First-principles data

Formula, Symmetry, Functional, Magnetic moment per atom [Bohr magnetons per atom]
ordered Cd0.5Zn0.5S, "I-42d, No. 122", DFT (r2SCAN), 0.0